First-principles data

a-GaZnO (Ga:Zn = 2:1), Zn atom (bonded to 5 O; to 6 O without the defect; 3.55 Å from the defect) at interstitial H (charge +1; as a hydroxyl; nearest metals Ga at 2.4 Å, Ga at 2.5 Å, Zn at 2.5 Å, Ga at 2.6 Å and Ga at 3.4 Å) by HSE06 on r2SCAN geometries (remark: such values missed their lab check; a learned potential made the glass; includes a lasting rearrangement of the glass) -> quadrupole coupling C_Q of ⁶⁷Zn -21.4 MHz
a-GaZnO (Ga:Zn = 1:1), Zn atom (bonded to 4 O; 3.72 Å from the defect) at an O vacancy holding one H (charge +1; as H on metal; the missing O was bonded to 2 Ga and 1 Zn; nearest metals Ga at 1.5 Å, Ga at 2.1 Å, Zn at 2.3 Å, Ga at 3.3 Å and Ga at 3.4 Å) by LAK on r2SCAN geometries (remark: such values missed their lab check; a learned potential made the glass) -> quadrupole coupling C_Q of ⁶⁷Zn 16.3 MHz
a-InZnO (In:Zn = 1:3), Zn atom (bonded to 5 O; to 4 O without the defect; 3.38 Å from the defect) at interstitial H (charge -1; as H on metal; nearest metals Zn at 1.7 Å, In at 1.9 Å, Zn at 2.2 Å, In at 2.5 Å and Zn at 2.9 Å) by LAK on r2SCAN geometries (remark: such values missed their lab check; a learned potential made the glass; usually not the lowest form at this charge) -> quadrupole coupling C_Q of ⁶⁷Zn 24.5 MHz
amorphous In-Ga-Zn-O (In:Ga:Zn = 5:1:6), Zn atom (neighbours O at 1.88, 1.88 and 1.90 Å; nearest metal Zn at 2.63 Å; 2.14 Å from the defect) at an O vacancy (charge +2; the missing O was bonded to 2 In and 2 Zn; nearest metals Zn at 2.1 Å, In at 2.2 Å, In at 2.6 Å, Zn at 2.8 Å and Zn at 3.1 Å) by HSE06 on r2SCAN geometries (remark: such values missed their lab check; a learned potential made the glass) -> quadrupole coupling C_Q of ⁶⁷Zn 58.2 MHz, field-gradient asymmetry η 0.10
a-InZnO (In:Zn = 2:1), Zn atom (bonded to 4 O; 3.92 Å from the defect) at an O vacancy (charge 0; the missing O was bonded to 3 In and 1 Zn; nearest metals In at 1.7 Å, In at 2.2 Å, Zn at 2.3 Å, In at 2.7 Å and Zn at 3.4 Å) by LAK on r2SCAN geometries (remark: such values missed their lab check; a learned potential made the glass; it may ionize in a larger cell) -> quadrupole coupling C_Q of ⁶⁷Zn 24.8 MHz
a-GaZnO (Ga:Zn = 1:5), Zn atom (bonded to 4 O at 1.93 to 2.03 Å) (the higher in coupling of 2 such), undefected host, quenched structure no. 3 by LAK on r2SCAN geometries (remark: such values missed their lab check; a learned potential made the glass) -> quadrupole coupling C_Q of ⁶⁷Zn 21.5 MHz
a-GaZnO (Ga:Zn = 1:2), Zn atom (bonded to 4 O; 3.36 Å from the defect) (the higher in coupling of 2 such) at an O vacancy holding one H (charge +1; as H on metal; the missing O was bonded to 1 Ga and 3 Zn; nearest metals Ga at 1.7 Å, Zn at 2.2 Å, Zn at 2.3 Å, Zn at 2.6 Å and Zn at 3.4 Å) by r2SCAN meta-GGA (remark: such values missed their lab check; a learned potential made the glass) -> quadrupole coupling C_Q of ⁶⁷Zn 22.0 MHz, field-gradient asymmetry η 0.39
amorphous In-Zn oxide (In:Zn = 5:1), Zn atom (bonded to 4 O; to 5 O without the defect; 3.16 Å from the defect) at an O vacancy holding one H (charge -1; as H on metal; the missing O was bonded to 4 In; nearest metals In at 2.0 Å, In at 2.2 Å, In at 2.3 Å, In at 2.4 Å and Zn at 3.3 Å) by LAK on r2SCAN geometries (remark: such values missed their lab check; a learned potential made the glass; it may ionize in a larger cell; metals trap two of the electrons, and in HSE06 such forms are almost never as stable as charge +1) -> quadrupole coupling C_Q of ⁶⁷Zn 43.1 MHz
amorphous In-Zn oxide (In:Zn = 1:2), Zn atom (bonded to 4 O; 3.75 Å from the defect) at an O vacancy holding one H (charge +1; as H on metal; the missing O was bonded to 2 In and 1 Zn; nearest metals Zn at 1.8 Å, In at 2.0 Å, In at 2.3 Å, In at 3.2 Å and Zn at 3.5 Å) by LAK on r2SCAN geometries (remark: such values missed their lab check; a learned potential made the glass) -> quadrupole coupling C_Q of ⁶⁷Zn 19.4 MHz
amorphous In-Ga-Zn oxide (In:Ga:Zn = 3:2:1), Zn atom (neighbours O at 1.97, 2.04, 2.09 and 2.25 Å; H at 1.73 Å; nearest metal Zn at 3.16 Å; 1.73 Å from the defect) at interstitial H (charge -1; as H on metal; nearest metals Zn at 1.7 Å, In at 2.0 Å, Ga at 3.0 Å, In at 3.3 Å and Zn at 3.4 Å) by LAK on r2SCAN geometries (remark: such values missed their lab check; a learned potential made the glass; usually not the lowest form at this charge; includes a lasting rearrangement of the glass; the sign means little, as η is near 1) -> quadrupole coupling C_Q of ⁶⁷Zn 7.3 MHz, field-gradient asymmetry η 0.97
amorphous In-Ga-Zn-O (In:Ga:Zn = 1:1:2), Zn atom (bonded to 3 O; to 4 O without the defect; 3.37 Å from the defect) at an O vacancy holding one H (charge -1; as H on metal; the missing O was bonded to 1 In, 1 Ga and 1 Zn; nearest metals Ga at 1.7 Å, In at 2.2 Å, Zn at 2.4 Å, Zn at 3.1 Å and Zn at 3.2 Å) by r2SCAN meta-GGA (remark: such values missed their lab check; a learned potential made the glass; it may ionize in a larger cell; metals trap two of the electrons, and in HSE06 such forms are almost never as stable as charge +1) -> quadrupole coupling C_Q of ⁶⁷Zn -11.4 MHz, field-gradient asymmetry η 0.88
InGaZnO₄ (amorphous, low density, 5.53 g/cm³), Zn atom (bonded to 4 O; to 5 O without the defect; 3.29 Å from the defect) at interstitial H (charge +1; as a hydroxyl; nearest metals Ga at 2.3 Å, Zn at 2.3 Å, Zn at 2.7 Å, Ga at 2.8 Å and In at 3.0 Å) by LAK on r2SCAN geometries (remark: such values missed their lab check; a learned potential made the glass) -> quadrupole coupling C_Q of ⁶⁷Zn 24.0 MHz
amorphous In-Ga-Zn oxide (In:Ga:Zn = 4:1:1), Zn atom (bonded to 4 O; 3.83 Å from the defect) at an O vacancy (charge 0; the missing O was bonded to 4 In; nearest metals In at 1.6 Å, In at 1.9 Å, In at 2.0 Å, In at 2.7 Å and In at 3.6 Å) by LAK on r2SCAN geometries (remark: such values missed their lab check; a learned potential made the glass) -> quadrupole coupling C_Q of ⁶⁷Zn -15.7 MHz
amorphous In-Ga-Zn-O (In:Ga:Zn = 1:1:4), Zn atom (bonded to 4 O; 3.88 Å from the defect) at an O vacancy (charge +2; the missing O was bonded to 1 In and 2 Zn; nearest metals Zn at 1.9 Å, Zn at 2.2 Å, Zn at 2.6 Å, In at 3.0 Å and In at 3.4 Å) by r2SCAN meta-GGA (remark: such values missed their lab check; a learned potential made the glass) -> quadrupole coupling C_Q of ⁶⁷Zn -15.2 MHz, field-gradient asymmetry η 0.67
amorphous In-Ga-Zn oxide (In:Ga:Zn = 1:3:2), Zn atom (bonded to 4 O; 3.52 Å from the defect) at interstitial H (charge +1; as a hydroxyl; nearest metals Zn at 2.5 Å, Zn at 2.5 Å, In at 2.6 Å, In at 2.7 Å and In at 2.8 Å) by HSE06 on r2SCAN geometries (remark: such values missed their lab check; a learned potential made the glass) -> quadrupole coupling C_Q of ⁶⁷Zn 35.0 MHz
amorphous In-Ga-Zn-O (In:Ga:Zn = 1:2:1), Zn atom (bonded to 4 O; 3.95 Å from the defect) at interstitial H (charge +1; as a hydroxyl; nearest metals Zn at 2.3 Å, In at 2.4 Å, Ga at 2.6 Å, In at 2.6 Å and Ga at 2.8 Å) by r2SCAN meta-GGA (remark: such values missed their lab check; a learned potential made the glass) -> quadrupole coupling C_Q of ⁶⁷Zn 14.4 MHz, field-gradient asymmetry η 0.06